Simulation summary

* Ca5ZnIn4, (110) film, about 8 Å thick: PBEsol theoretical bandgap energy 0.00 eV